Simulation summary

crystal & space group & system & theory & result \\
\hline
Zr8CuNiGa2 & P422 & - & r²SCAN & density of states within about 0.4 eV of the Fermi level 1.160 states/eV per atom; energy of mixing from Zr4NiGa and Zr4CuGa in the P4/mcc structure 3.981 meV/atom \\
cubic Hf3Zn3N & Fd-3m, cubic & Nb on the Hf site (Nb_Hf), 1 out of 12 & HISS & density of states within about 0.4 eV of the Fermi level 0.432 states/eV per atom \\
Y2AgSn & P4/mmm & neutral Sn vacancy, 32-atom cell & PBEsol & density of states within about 0.4 eV of the Fermi level 0.876 states/eV per atom \\
Au3Ag7Sn & P3m1 & neutral Sn interstitial, 33-atom cell & TM & density of states within about 0.4 eV of the Fermi level 0.295 states/eV per atom \\
tetragonal Ca2PtNiN & P4/mmm, tetragonal & neutral Ca antisite on the Pt site (Ca_Pt), supercell size: 30 atoms & AM05 & density of states within about 0.4 eV of the Fermi level 0.472 states/eV per atom \\
Pd5BiSe2 & - & In on the Bi site (In_Bi) in a sheet, 1 out of 4 & HSE06 & density of states within about 0.4 eV of the Fermi level 0.365 states/eV per atom \\
monoclinic ZrTi2TaN4 & P2/m, monoclinic & C on the N site (C_N) (next to 2 Ta, 3 Ti and 1 Zr), 1 out of 16 & r²SCAN & density of states within about 0.4 eV of the Fermi level 0.377 states/eV per atom \\
rhombohedral Co3PtPd & R3m, rhombohedral & neutral Pd antisite on the Pt site (Pd_Pt), supercell size: 35 atoms & PBEsol & density of states within about 0.4 eV of the Fermi level 1.067 states/eV per atom; spin polarisation near the Fermi level -63.02 %; net spin moment of the cell 41.45 μB; largest spin moment on one atom 1.917 μB \\
monoclinic Pt2FeNi2Si2 & C2/m, monoclinic & - & HSE06 & density of states within about 0.4 eV of the Fermi level 0.319 states/eV per atom; spin polarisation near the Fermi level -12.70 %; largest spin moment on one atom 3.206 μB; energy of mixing from Pt2Ni3Si2 and Pt2Fe3Si2 in the C2/m structure 13.06 meV/atom \\
monoclinic W2As3 & C2/m, monoclinic & - & optB88-vdW & density of states within about 0.4 eV of the Fermi level 0.381 states/eV per atom \\
orthorhombic CaSr3Ni & Fmm2, orthorhombic & - & optB86b-vdW & density of states within about 0.4 eV of the Fermi level 0.701 states/eV per atom \\
tetragonal CaRh2Si2 & I4/mmm, tetragonal & Ge on the Si site (Ge_Si), 1 out of 10 & r²SCAN & density of states within about 0.4 eV of the Fermi level 0.328 states/eV per atom \\
Nb8As3P5 & Cmm2 & neutral As-on-P antisite (site 2 of 3), 32-atom cell & PBEsol & density of states within about 0.4 eV of the Fermi level 0.265 states/eV per atom \\
monoclinic tricopper silicide & C2/m, monoclinic & neutral Cu monovacancy (V_Cu) (site 2 of 3), supercell size: 32 atoms & PBEsol & density of states within about 0.4 eV of the Fermi level 0.318 states/eV per atom \\
rhombohedral HfZrCS & R3m, rhombohedral & - & r2SCAN+SOC & density of states within about 0.4 eV of the Fermi level 0.153 states/eV per atom \\
La4IrO7 & C2/m & Ba substituting for La (8-fold site), 1 in 12 & GAM & density of states within about 0.4 eV of the Fermi level 0.361 states/eV per atom \\